Computed values

At the MACE-MPA-0 (machine-learned potential) level, Hf5CN4 (space group I4/m, no. 87) shows a lowest optical phonon at the zone centre (negative if imaginary) of 110.5 cm⁻¹.
At the PBE+D3 level, wurtzite InAs (space group P63mc, no. 186) shows a lowest optical phonon at the zone centre (negative if imaginary) of 36.81 cm⁻¹.
According to PBEsol, CuSe (space group P42/mmc, no. 131) has a lowest optical phonon at the zone centre (negative if imaginary) of 108.0 cm⁻¹.
At the PET-OMat-S (machine-learned potential) level, VSi4C5 (space group R3m) shows a lowest optical phonon at the zone centre (negative if imaginary) of 111.1 cm⁻¹.